First-principles data

amorphous InGaZnO4 (cooled at 270 K/ps), In atom (neighbours O at 2.10, 2.17, 2.20, 2.23, 2.24 and 2.32 Å; nearest metal Zn at 2.96 Å; 2.81 Å from the defect) at interstitial H (charge +1; as a hydroxyl; nearest metals Zn at 2.4 Å, Zn at 2.5 Å, Ga at 2.6 Å, In at 2.8 Å and Zn at 2.8 Å) | r2SCAN ΔSCF (remark: not checked against measurements; a learned potential made the glass; includes a lasting rearrangement of the glass; without the cell's charged background, about 0.2 eV higher per unit of positive charge) | In 3d chemical shift in binding energy, referenced to the average of all In sites in the defect-free film: 0.17 eV